First-principles data

| formula | system | theory | remark | result |
|---|---|---|---|---|
| dangling bond on a Si atom bonded to three N, with S added, near the interface of Si3N4 on the polar orientations of GaN | amorphous Si3N4 on GaN(000-1) (N face), interface no. 2, 1.0 Å from the interface into the Si3N4 | HISS | one site in one model; the site was built around H, so may be tight; a lower structure may be missing; the passivant also bonds to other atoms; not checked against measurements | E_bind of S (isolated-atom reference, positive = stable against loss of the atom), same charge -1 with and without the atom 4.80 eV; sulfur binding energy referenced to the isolated atom in the n-type limit (Fermi energy at the CBM of GaN, positive if favorable) 4.80 eV |
| S-decorated O vacancy near the interface of amorphous Al2O3 on amorphous SiO2 | 0.6 angstroms inside the Al2O3 (amorphous) from interface 1 | HISS | one site in one model; a lower structure may be missing; includes a wider rearrangement of the stack; its depth differs with its charge; not checked against measurements | E_bind of S (isolated-atom reference, positive = stable against loss of the atom), same charge +2 with and without the atom 1.61 eV; Eb(S) at EF = EV of a-Al2O3 (vs. free S atom, Eb > 0 means bound) 2.50 eV |
| S-decorated O vacancy near the interface of amorphous Al2O3 on amorphous InGaZnO4 | 5.1 angstroms inside the Al2O3 (amorphous) from interface 1 | HSE06 | one site in one model; a nearby site is lower; a lower state of another sort isn't counted; a lower structure may be missing; the passivant doesn't stay bonded at the defect; the defect moves or rebonds away from this site; an unsure charge correction; not checked against measurements | Eb(S) at EF = EV of a-InGaZnO4 (vs. free S atom, Eb > 0 means bound) 7.58 eV |
| S-decorated O vacancy near the interface of amorphous HfO2 on amorphous SiO2 | 0.3 angstroms inside the HfO2 (amorphous) from interface 1 | HSE06 | one site in one model; a lower structure may be missing; includes a wider rearrangement of the stack; not checked against measurements | E_bind of S (isolated-atom reference, positive = stable against loss of the atom), same charge +2 with and without the atom 1.65 eV |
| S-decorated O vacancy near the interface of amorphous HfO2 on amorphous InGaZn4O7 | 0.6 angstroms inside the InGaZn4O7 (amorphous) from interface 1 | HSE06 | one site in one model; a nearby site is lower; a lower state of another sort isn't counted; includes a wider rearrangement of the stack; a lower structure may be missing; the passivant doesn't stay bonded at the defect; an unsure charge correction; not checked against measurements | Eb(S) at EF = EV of a-InGaZn4O7 (vs. free S atom, Eb > 0 means bound) 10.55 eV; dissociation energy for release of a free S atom, EF at midgap of a-InGaZn4O7 5.60 eV |
| near-interfacial V_O (S added) in HfO2/Si(001) | d = 0.3 Å from interface 1 (upper Si(001)/a-HfO2 interface) into amorphous HfO2 | HSE06 | one site in one model; the defect moves or rebonds away from this site; a nearby site is lower; not checked against measurements | E_bind of S (isolated-atom reference, positive = stable against loss of the atom), same charge 0 with and without the atom 4.50 eV; sulfur binding energy referenced to the free atom for a Fermi level at the silicon conduction band edge (positive when bound) 4.50 eV |